GeS (Cmcm) | r²SCAN+D4 | lattice thermal conductivity along a at 300 K by the Boltzmann equation in r2SCAN: 14.70 W/(m K) | lattice thermal conductivity along b at 300 K by the Boltzmann equation in r2SCAN: 1.09 W/(m K) | lattice thermal conductivity along c at 300 K by the Boltzmann equation in r2SCAN: 9.81 W/(m K) | share of the heat-carrying phonons' scattering that is by four-phonon collisions at 300 K by the Boltzmann equation in r2SCAN: 35.0 % | free path beyond which half of the heat is carried at 300 K by the Boltzmann equation in r2SCAN: 30.1 nm | mean lattice thermal conductivity with one isotope of each element at 300 K by the Boltzmann equation in r2SCAN: 8.89 W/(m K) [measured: GeS (Pnma): thermal conductivity 2 W/(m K) (single crystal, 298 K, approximate)]
orthorhombic LaOS (Cmce) | r²SCAN | lattice thermal conductivity along a at 300 K by the Boltzmann equation in r2SCAN: 3.84 W/(m K) | lattice thermal conductivity along b at 300 K by the Boltzmann equation in r2SCAN: 7.05 W/(m K) | lattice thermal conductivity along c at 300 K by the Boltzmann equation in r2SCAN: 6.93 W/(m K) | free path beyond which half of the heat is carried at 300 K by the Boltzmann equation in r2SCAN: 30.9 nm | mean lattice thermal conductivity with one isotope of each element at 300 K by the Boltzmann equation in r2SCAN: 5.95 W/(m K) | share of the heat-carrying phonons' scattering that is by four-phonon collisions at 300 K by the Boltzmann equation in r2SCAN: 5.1 %
monoclinic Al₄O₈Ti (C2/m) | r²SCAN | lattice thermal conductivity along a at 300 K by the Boltzmann equation in r2SCAN: 10.84 W/(m K) | lattice thermal conductivity along b at 300 K by the Boltzmann equation in r2SCAN: 30.71 W/(m K) | lattice thermal conductivity along c at 300 K by the Boltzmann equation in r2SCAN: 13.76 W/(m K) | free path beyond which half of the heat is carried at 300 K by the Boltzmann equation in r2SCAN: 34.6 nm | mean lattice thermal conductivity with one isotope of each element at 300 K by the Boltzmann equation in r2SCAN: 18.81 W/(m K) | share of the heat-carrying phonons' scattering that is by four-phonon collisions at 300 K by the Boltzmann equation in r2SCAN: 6.0 %
orthorhombic Cd₂SSe₂Zn (Cmc2₁) | r²SCAN | lattice thermal conductivity along a at 300 K by the Boltzmann equation in r2SCAN: 5.18 W/(m K) | lattice thermal conductivity along b at 300 K by the Boltzmann equation in r2SCAN: 5.65 W/(m K) | lattice thermal conductivity along c at 300 K by the Boltzmann equation in r2SCAN: 5.68 W/(m K) | free path beyond which half of the heat is carried at 300 K by the Boltzmann equation in r2SCAN: 250.0 nm | mean lattice thermal conductivity with one isotope of each element at 300 K by the Boltzmann equation in r2SCAN: 5.59 W/(m K) | share of the heat-carrying phonons' scattering that is by four-phonon collisions at 300 K by the Boltzmann equation in r2SCAN: 19.5 %
hexagonal GaInO₅Zn₂ (P6₃/mmc) | r²SCAN | lattice thermal conductivity along a at 300 K by the Boltzmann equation in r2SCAN: 27.32 W/(m K) | lattice thermal conductivity along b at 300 K by the Boltzmann equation in r2SCAN: 27.32 W/(m K) | lattice thermal conductivity along c at 300 K by the Boltzmann equation in r2SCAN: 15.11 W/(m K) | free path beyond which half of the heat is carried at 300 K by the Boltzmann equation in r2SCAN: 115.9 nm | mean lattice thermal conductivity with one isotope of each element at 300 K by the Boltzmann equation in r2SCAN: 24.09 W/(m K) | share of the heat-carrying phonons' scattering that is by four-phonon collisions at 300 K by the Boltzmann equation in r2SCAN: 7.0 %
Ba5CrN5 (C2/m) | r²SCAN+rVV10 | lattice thermal conductivity along a at 300 K by the Boltzmann equation in r2SCAN: 3.60 W/(m K) | lattice thermal conductivity along b at 300 K by the Boltzmann equation in r2SCAN: 3.34 W/(m K) | lattice thermal conductivity along c at 300 K by the Boltzmann equation in r2SCAN: 1.45 W/(m K) | free path beyond which half of the heat is carried at 300 K by the Boltzmann equation in r2SCAN: 68.8 nm | mean lattice thermal conductivity with one isotope of each element at 300 K by the Boltzmann equation in r2SCAN: 2.75 W/(m K) | share of the heat-carrying phonons' scattering that is by four-phonon collisions at 300 K by the Boltzmann equation in r2SCAN: 4.2 %
tetragonal CdIn₂Se₄ (I4̄2m) | r²SCAN+rVV10 | lattice thermal conductivity along a at 300 K by the Boltzmann equation in r2SCAN: 4.83 W/(m K) | lattice thermal conductivity along b at 300 K by the Boltzmann equation in r2SCAN: 4.83 W/(m K) | lattice thermal conductivity along c at 300 K by the Boltzmann equation in r2SCAN: 3.28 W/(m K) | free path beyond which half of the heat is carried at 300 K by the Boltzmann equation in r2SCAN: 44.3 nm | mean lattice thermal conductivity with one isotope of each element at 300 K by the Boltzmann equation in r2SCAN: 4.39 W/(m K) | share of the heat-carrying phonons' scattering that is by four-phonon collisions at 300 K by the Boltzmann equation in r2SCAN: 13.0 %
trigonal SSeW (P3̄m1) | r²SCAN+rVV10 | lattice thermal conductivity along a at 300 K by the Boltzmann equation in r2SCAN: 81.39 W/(m K) | lattice thermal conductivity along b at 300 K by the Boltzmann equation in r2SCAN: 81.39 W/(m K) | lattice thermal conductivity along c at 300 K by the Boltzmann equation in r2SCAN: 1.63 W/(m K) | free path beyond which half of the heat is carried at 300 K by the Boltzmann equation in r2SCAN: 203.8 nm | mean lattice thermal conductivity with one isotope of each element at 300 K by the Boltzmann equation in r2SCAN: 58.69 W/(m K) | share of the heat-carrying phonons' scattering that is by four-phonon collisions at 300 K by the Boltzmann equation in r2SCAN: 2.5 %
orthorhombic Ba₃OP₃Ta (Pnma) | r²SCAN+rVV10 | lattice thermal conductivity along a at 300 K by the Boltzmann equation in r2SCAN: 2.73 W/(m K) | lattice thermal conductivity along b at 300 K by the Boltzmann equation in r2SCAN: 2.48 W/(m K) | lattice thermal conductivity along c at 300 K by the Boltzmann equation in r2SCAN: 1.79 W/(m K) | free path beyond which half of the heat is carried at 300 K by the Boltzmann equation in r2SCAN: 35.4 nm | mean lattice thermal conductivity with one isotope of each element at 300 K by the Boltzmann equation in r2SCAN: 2.34 W/(m K) | share of the heat-carrying phonons' scattering that is by four-phonon collisions at 300 K by the Boltzmann equation in r2SCAN: 4.5 %
NdGaSb2 (I-42d) | r²SCAN+rVV10 (remark: without scattering by electrons; metallic, and in good metals electrons carry most of the heat; the lattice part leaves out scattering by electrons, so may be too high) | lattice thermal conductivity along a at 300 K by the Boltzmann equation in r2SCAN: 4.71 W/(m K) | lattice thermal conductivity along b at 300 K by the Boltzmann equation in r2SCAN: 4.71 W/(m K) | lattice thermal conductivity along c at 300 K by the Boltzmann equation in r2SCAN: 1.66 W/(m K) | mean lattice thermal conductivity with one isotope of each element at 300 K by the Boltzmann equation in r2SCAN: 3.74 W/(m K) | lattice thermal conductivity in its best direction at 300 K by the Boltzmann equation in r2SCAN: 4.71 W/(m K)
orthorhombic CsTe₃YZn (Cmcm) | r²SCAN+rVV10 | lattice thermal conductivity along a at 300 K by the Boltzmann equation in r2SCAN: 1.95 W/(m K) | lattice thermal conductivity along b at 300 K by the Boltzmann equation in r2SCAN: 0.55 W/(m K) | lattice thermal conductivity along c at 300 K by the Boltzmann equation in r2SCAN: 1.23 W/(m K) | free path beyond which half of the heat is carried at 300 K by the Boltzmann equation in r2SCAN: 11.7 nm | mean lattice thermal conductivity with one isotope of each element at 300 K by the Boltzmann equation in r2SCAN: 1.25 W/(m K) | share of the heat-carrying phonons' scattering that is by four-phonon collisions at 300 K by the Boltzmann equation in r2SCAN: 11.6 %
orthorhombic INbO₂ (Pnma) | r²SCAN+D4 | lattice thermal conductivity along a at 300 K by the Boltzmann equation in r2SCAN: 1.11 W/(m K) | lattice thermal conductivity along b at 300 K by the Boltzmann equation in r2SCAN: 11.58 W/(m K) | lattice thermal conductivity along c at 300 K by the Boltzmann equation in r2SCAN: 11.83 W/(m K) | share of the heat-carrying phonons' scattering that is by four-phonon collisions at 300 K by the Boltzmann equation in r2SCAN: 6.7 % | free path beyond which half of the heat is carried at 300 K by the Boltzmann equation in r2SCAN: 26.5 nm | mean lattice thermal conductivity with one isotope of each element at 300 K by the Boltzmann equation in r2SCAN: 8.19 W/(m K)
GaGe2As (I-42d) | r²SCAN+rVV10 | lattice thermal conductivity along a at 300 K by the Boltzmann equation in r2SCAN: 28.05 W/(m K) | lattice thermal conductivity along b at 300 K by the Boltzmann equation in r2SCAN: 28.05 W/(m K) | lattice thermal conductivity along c at 300 K by the Boltzmann equation in r2SCAN: 24.94 W/(m K) | free path beyond which half of the heat is carried at 300 K by the Boltzmann equation in r2SCAN: 188.3 nm | mean lattice thermal conductivity with one isotope of each element at 300 K by the Boltzmann equation in r2SCAN: 28.34 W/(m K) | share of the heat-carrying phonons' scattering that is by four-phonon collisions at 300 K by the Boltzmann equation in r2SCAN: 8.9 %
Y4Zr3O12 (P-1) | r²SCAN | lattice thermal conductivity along a at 300 K by the Boltzmann equation in r2SCAN: 6.36 W/(m K) | lattice thermal conductivity along b at 300 K by the Boltzmann equation in r2SCAN: 7.18 W/(m K) | lattice thermal conductivity along c at 300 K by the Boltzmann equation in r2SCAN: 5.38 W/(m K) | free path beyond which half of the heat is carried at 300 K by the Boltzmann equation in r2SCAN: 56.3 nm | mean lattice thermal conductivity with one isotope of each element at 300 K by the Boltzmann equation in r2SCAN: 6.39 W/(m K) | share of the heat-carrying phonons' scattering that is by four-phonon collisions at 300 K by the Boltzmann equation in r2SCAN: 3.7 %
orthorhombic GaS₆Y₃ (Cmc2₁) | r²SCAN+rVV10 | lattice thermal conductivity along a at 300 K by the Boltzmann equation in r2SCAN: 4.45 W/(m K) | lattice thermal conductivity along b at 300 K by the Boltzmann equation in r2SCAN: 3.24 W/(m K) | lattice thermal conductivity along c at 300 K by the Boltzmann equation in r2SCAN: 4.52 W/(m K) | free path beyond which half of the heat is carried at 300 K by the Boltzmann equation in r2SCAN: 60.8 nm | mean lattice thermal conductivity with one isotope of each element at 300 K by the Boltzmann equation in r2SCAN: 4.08 W/(m K) | share of the heat-carrying phonons' scattering that is by four-phonon collisions at 300 K by the Boltzmann equation in r2SCAN: 4.2 %
Cs2HfS3 (Cmcm) | r²SCAN | lattice thermal conductivity along a at 300 K by the Boltzmann equation in r2SCAN: 0.39 W/(m K) | lattice thermal conductivity along b at 300 K by the Boltzmann equation in r2SCAN: 0.46 W/(m K) | lattice thermal conductivity along c at 300 K by the Boltzmann equation in r2SCAN: 1.15 W/(m K) | free path beyond which half of the heat is carried at 300 K by the Boltzmann equation in r2SCAN: 4.5 nm | mean lattice thermal conductivity with one isotope of each element at 300 K by the Boltzmann equation in r2SCAN: 0.67 W/(m K) | share of the heat-carrying phonons' scattering that is by four-phonon collisions at 300 K by the Boltzmann equation in r2SCAN: 19.7 %
rhombohedral B₆GaO₁₈Sr₆Y (R3̄) | r²SCAN | lattice thermal conductivity along a at 300 K by the Boltzmann equation in r2SCAN: 2.10 W/(m K) | lattice thermal conductivity along b at 300 K by the Boltzmann equation in r2SCAN: 2.10 W/(m K) | lattice thermal conductivity along c at 300 K by the Boltzmann equation in r2SCAN: 2.36 W/(m K) | free path beyond which half of the heat is carried at 300 K by the Boltzmann equation in r2SCAN: 22.7 nm | mean lattice thermal conductivity with one isotope of each element at 300 K by the Boltzmann equation in r2SCAN: 2.20 W/(m K) | share of the heat-carrying phonons' scattering that is by four-phonon collisions at 300 K by the Boltzmann equation in r2SCAN: 8.5 %
calcite-type BInO₃ | r²SCAN | lattice thermal conductivity along a at 300 K by the Boltzmann equation in r2SCAN: 16.68 W/(m K) | lattice thermal conductivity along b at 300 K by the Boltzmann equation in r2SCAN: 16.68 W/(m K) | lattice thermal conductivity along c at 300 K by the Boltzmann equation in r2SCAN: 16.56 W/(m K) | free path beyond which half of the heat is carried at 300 K by the Boltzmann equation in r2SCAN: 53.5 nm | mean lattice thermal conductivity with one isotope of each element at 300 K by the Boltzmann equation in r2SCAN: 16.82 W/(m K) | share of the heat-carrying phonons' scattering that is by four-phonon collisions at 300 K by the Boltzmann equation in r2SCAN: 4.7 %
MgAl2O4 spinel (Fd-3m) | r²SCAN | lattice thermal conductivity along a at 300 K by the Boltzmann equation in r2SCAN: 35.83 W/(m K) | lattice thermal conductivity along b at 300 K by the Boltzmann equation in r2SCAN: 35.83 W/(m K) | lattice thermal conductivity along c at 300 K by the Boltzmann equation in r2SCAN: 35.83 W/(m K) | free path beyond which half of the heat is carried at 300 K by the Boltzmann equation in r2SCAN: 87.2 nm | mean lattice thermal conductivity with one isotope of each element at 300 K by the Boltzmann equation in r2SCAN: 36.28 W/(m K) | share of the heat-carrying phonons' scattering that is by four-phonon collisions at 300 K by the Boltzmann equation in r2SCAN: 2.6 % [measured: thermal conductivity 14.6 W/(m K) (spinel, 300 K), thermal conductivity 15.1 W/(m K) (spinel, ceramic)]
monoclinic Cu₂GeS₂Se₂Zn (C2) | r²SCAN | lattice thermal conductivity along a at 300 K by the Boltzmann equation in r2SCAN: 6.47 W/(m K) | lattice thermal conductivity along b at 300 K by the Boltzmann equation in r2SCAN: 6.40 W/(m K) | lattice thermal conductivity along c at 300 K by the Boltzmann equation in r2SCAN: 6.57 W/(m K) | free path beyond which half of the heat is carried at 300 K by the Boltzmann equation in r2SCAN: 199.4 nm | mean lattice thermal conductivity with one isotope of each element at 300 K by the Boltzmann equation in r2SCAN: 6.53 W/(m K) | share of the heat-carrying phonons' scattering that is by four-phonon collisions at 300 K by the Boltzmann equation in r2SCAN: 13.1 %
L21 Fe₂SiTi | r²SCAN | lattice thermal conductivity along a at 300 K by the Boltzmann equation in r2SCAN: 78.58 W/(m K) | lattice thermal conductivity along b at 300 K by the Boltzmann equation in r2SCAN: 78.58 W/(m K) | lattice thermal conductivity along c at 300 K by the Boltzmann equation in r2SCAN: 78.58 W/(m K) | free path beyond which half of the heat is carried at 300 K by the Boltzmann equation in r2SCAN: 55.4 nm | mean lattice thermal conductivity with one isotope of each element at 300 K by the Boltzmann equation in r2SCAN: 99.07 W/(m K) | share of the heat-carrying phonons' scattering that is by four-phonon collisions at 300 K by the Boltzmann equation in r2SCAN: 7.0 %
rhombohedral BiScTe₃ (R3m) | r²SCAN+rVV10 | lattice thermal conductivity along a at 300 K by the Boltzmann equation in r2SCAN: 3.03 W/(m K) | lattice thermal conductivity along b at 300 K by the Boltzmann equation in r2SCAN: 3.03 W/(m K) | lattice thermal conductivity along c at 300 K by the Boltzmann equation in r2SCAN: 0.98 W/(m K) | free path beyond which half of the heat is carried at 300 K by the Boltzmann equation in r2SCAN: 36.8 nm | share of the heat-carrying phonons' scattering that is by four-phonon collisions at 300 K by the Boltzmann equation in r2SCAN: 8.0 % | lattice thermal conductivity in r2SCAN with dispersion forces at 300 K in the best direction: 3.0 W/(m K)
cubic MgS₄Sm₂ (Fd3̄m) | r²SCAN+rVV10 | lattice thermal conductivity along a at 300 K by the Boltzmann equation in r2SCAN: 5.79 W/(m K) | lattice thermal conductivity along b at 300 K by the Boltzmann equation in r2SCAN: 5.79 W/(m K) | lattice thermal conductivity along c at 300 K by the Boltzmann equation in r2SCAN: 5.79 W/(m K) | free path beyond which half of the heat is carried at 300 K by the Boltzmann equation in r2SCAN: 78.0 nm | mean lattice thermal conductivity with one isotope of each element at 300 K by the Boltzmann equation in r2SCAN: 5.93 W/(m K) | share of the heat-carrying phonons' scattering that is by four-phonon collisions at 300 K by the Boltzmann equation in r2SCAN: 10.6 %
monoclinic Ag₂GaInSe₂Te₂ (C2) | r²SCAN | lattice thermal conductivity along a at 300 K by the Boltzmann equation in r2SCAN: 0.83 W/(m K) | lattice thermal conductivity along b at 300 K by the Boltzmann equation in r2SCAN: 0.62 W/(m K) | lattice thermal conductivity along c at 300 K by the Boltzmann equation in r2SCAN: 0.73 W/(m K) | free path beyond which half of the heat is carried at 300 K by the Boltzmann equation in r2SCAN: 20.1 nm | mean lattice thermal conductivity with one isotope of each element at 300 K by the Boltzmann equation in r2SCAN: 0.73 W/(m K) | share of the heat-carrying phonons' scattering that is by four-phonon collisions at 300 K by the Boltzmann equation in r2SCAN: 28.6 %
tetragonal Ag₂MgSiTe₄ (I4̄2m) | r²SCAN | lattice thermal conductivity along a at 300 K by the Boltzmann equation in r2SCAN: 1.29 W/(m K) | lattice thermal conductivity along b at 300 K by the Boltzmann equation in r2SCAN: 1.29 W/(m K) | lattice thermal conductivity along c at 300 K by the Boltzmann equation in r2SCAN: 0.89 W/(m K) | free path beyond which half of the heat is carried at 300 K by the Boltzmann equation in r2SCAN: 24.1 nm | mean lattice thermal conductivity with one isotope of each element at 300 K by the Boltzmann equation in r2SCAN: 1.17 W/(m K) | share of the heat-carrying phonons' scattering that is by four-phonon collisions at 300 K by the Boltzmann equation in r2SCAN: 26.1 %
monoclinic AsCd₂Ge₂P₃ (C2) | r²SCAN+rVV10 | lattice thermal conductivity along a at 300 K by the Boltzmann equation in r2SCAN: 10.19 W/(m K) | lattice thermal conductivity along b at 300 K by the Boltzmann equation in r2SCAN: 9.58 W/(m K) | lattice thermal conductivity along c at 300 K by the Boltzmann equation in r2SCAN: 10.85 W/(m K) | free path beyond which half of the heat is carried at 300 K by the Boltzmann equation in r2SCAN: 287.5 nm | mean lattice thermal conductivity with one isotope of each element at 300 K by the Boltzmann equation in r2SCAN: 10.47 W/(m K) | share of the heat-carrying phonons' scattering that is by four-phonon collisions at 300 K by the Boltzmann equation in r2SCAN: 12.2 %
rhombohedral AsCuGeSe (R3m) | r²SCAN (remark: without scattering by electrons; metallic, and in good metals electrons carry most of the heat; the lattice part leaves out scattering by electrons, so may be too high) | lattice thermal conductivity along a at 300 K by the Boltzmann equation in r2SCAN: 15.36 W/(m K) | lattice thermal conductivity along b at 300 K by the Boltzmann equation in r2SCAN: 15.36 W/(m K) | lattice thermal conductivity along c at 300 K by the Boltzmann equation in r2SCAN: 12.38 W/(m K) | mean lattice thermal conductivity with one isotope of each element at 300 K by the Boltzmann equation in r2SCAN: 14.72 W/(m K) | lattice thermal conductivity in its best direction at 300 K by the Boltzmann equation in r2SCAN: 15.36 W/(m K)
orthorhombic As₄K₂SiZn₃ (C222) | r²SCAN | lattice thermal conductivity along a at 300 K by the Boltzmann equation in r2SCAN: 1.79 W/(m K) | lattice thermal conductivity along b at 300 K by the Boltzmann equation in r2SCAN: 0.61 W/(m K) | lattice thermal conductivity along c at 300 K by the Boltzmann equation in r2SCAN: 1.72 W/(m K) | free path beyond which half of the heat is carried at 300 K by the Boltzmann equation in r2SCAN: 11.4 nm | mean lattice thermal conductivity with one isotope of each element at 300 K by the Boltzmann equation in r2SCAN: 1.38 W/(m K) | share of the heat-carrying phonons' scattering that is by four-phonon collisions at 300 K by the Boltzmann equation in r2SCAN: 12.2 %
monoclinic Be₂MgSe₃ (Cc) | r²SCAN | lattice thermal conductivity along a at 300 K by the Boltzmann equation in r2SCAN: 20.03 W/(m K) | lattice thermal conductivity along b at 300 K by the Boltzmann equation in r2SCAN: 18.99 W/(m K) | lattice thermal conductivity along c at 300 K by the Boltzmann equation in r2SCAN: 19.29 W/(m K) | free path beyond which half of the heat is carried at 300 K by the Boltzmann equation in r2SCAN: 153.3 nm | mean lattice thermal conductivity with one isotope of each element at 300 K by the Boltzmann equation in r2SCAN: 21.54 W/(m K) | share of the heat-carrying phonons' scattering that is by four-phonon collisions at 300 K by the Boltzmann equation in r2SCAN: 6.3 %
orthorhombic Mg₄SSe₃ (Pmm2) | r²SCAN+rVV10 | lattice thermal conductivity along a at 300 K by the Boltzmann equation in r2SCAN: 17.20 W/(m K) | lattice thermal conductivity along b at 300 K by the Boltzmann equation in r2SCAN: 13.76 W/(m K) | lattice thermal conductivity along c at 300 K by the Boltzmann equation in r2SCAN: 13.19 W/(m K) | free path beyond which half of the heat is carried at 300 K by the Boltzmann equation in r2SCAN: 97.6 nm | mean lattice thermal conductivity with one isotope of each element at 300 K by the Boltzmann equation in r2SCAN: 15.68 W/(m K) | share of the heat-carrying phonons' scattering that is by four-phonon collisions at 300 K by the Boltzmann equation in r2SCAN: 12.1 %
tetragonal CdMg₂S₅Zn₂ (I4̄m2) | r²SCAN+rVV10 | lattice thermal conductivity along a at 300 K by the Boltzmann equation in r2SCAN: 10.67 W/(m K) | lattice thermal conductivity along b at 300 K by the Boltzmann equation in r2SCAN: 10.67 W/(m K) | lattice thermal conductivity along c at 300 K by the Boltzmann equation in r2SCAN: 6.20 W/(m K) | free path beyond which half of the heat is carried at 300 K by the Boltzmann equation in r2SCAN: 77.6 nm | mean lattice thermal conductivity with one isotope of each element at 300 K by the Boltzmann equation in r2SCAN: 9.49 W/(m K) | share of the heat-carrying phonons' scattering that is by four-phonon collisions at 300 K by the Boltzmann equation in r2SCAN: 13.0 %
monoclinic RhSSn (P2₁/c) | r²SCAN+rVV10 | lattice thermal conductivity along a at 300 K by the Boltzmann equation in r2SCAN: 16.23 W/(m K) | lattice thermal conductivity along b at 300 K by the Boltzmann equation in r2SCAN: 15.37 W/(m K) | lattice thermal conductivity along c at 300 K by the Boltzmann equation in r2SCAN: 16.01 W/(m K) | free path beyond which half of the heat is carried at 300 K by the Boltzmann equation in r2SCAN: 141.3 nm | mean lattice thermal conductivity with one isotope of each element at 300 K by the Boltzmann equation in r2SCAN: 16.10 W/(m K) | share of the heat-carrying phonons' scattering that is by four-phonon collisions at 300 K by the Boltzmann equation in r2SCAN: 2.5 %